Computed values

| compound | space group | system | functional | Cauchy stress at 1% tensile strain [GPa] | Cauchy stress at 2.5% tensile strain [GPa] | Cauchy stress at 5% tensile strain [GPa] | Cauchy stress at 7.5% tensile strain [GPa] | Cauchy stress at 10% tensile strain [GPa] | Cauchy stress at 12.5% tensile strain [GPa] |
|---|---|---|---|---|---|---|---|---|---|
| Mo | Im-3m | relaxed [111] tensile loading at a fixed hydrostatic pressure of 4 GPa, with the pressurized crystal as the stress and strain reference | r2SCAN meta-GGA | 2.73 | 6.60 | 12.2 | 16.9 | 20.6 | 23.3 |